Computed values

Crystal & Space group & Method & Result \\
\hline
SrNiAuGa2 & P4/nmm & r²SCAN & K0 80 GPa \\
dilithium 4,4'-biphenyldicarboxylate (C14H8Li2O4) & - & r²SCAN+rVV10 & first-neighbor distance r(H–C) 1.08 Å; first-neighbor distance r(C–O) 1.26 Å; nearest-neighbour spacing d(C–C) 1.38 Å; first-neighbor distance r(Li–O) 1.90 Å \\
TlBaPaS4 & I4mm & r²SCAN+rVV10 & first-neighbor distance r(Pa–S) 2.54 Å; first-neighbor distance r(Tl–S) 2.97 Å; first-neighbor distance r(Ba–S) 3.06 Å \\
YScBiTe & R3m & r²SCAN+rVV10 & mean Bader effective charge QB of Y 1.55 e; mean Bader effective charge QB of Sc 1.57 e; mean Bader effective charge QB of Bi -1.68 e; mean Bader effective charge QB of Te -1.44 e \\
CsKAgF6 & C2 & r²SCAN & site-projected magnetic moment of Ag 0.38 Bohr magnetons \\
NbRu2Pd & P4/mmm & r²SCAN & reflectance at 450 nm 66 %; reflectance at 550 nm 66 %; reflectance at 633 nm 66 %; reflectance at 650 nm 66 % \\
Y2RuRhGe2 & Pmc21 & r²SCAN & ε2^inter(3 eV) 13; ε2^inter(5 eV) 9.2 \\
CaSbF6 & R-3 & r²SCAN & number of 5s electrons per antimony atom in filled states 1.3; centre of gravity of the occupied Sb 5s states with respect to the top of the valence band -6.98 eV; number of 5p electrons per antimony atom in filled states 0.9; centre of gravity of the occupied Sb 5p states with respect to the top of the valence band -7.24 eV; number of 2p electrons per fluorine atom in filled states 5.7; centre of gravity of the occupied F 2p states with respect to the top of the valence band -5.35 eV \\